DFT results

Within DFT-HSE06, K2AuBr2Cl2 [No. 65] ((001) in-plane biaxial strain of -1.5%) is found to have a volume of 32.2 Å³ per atom.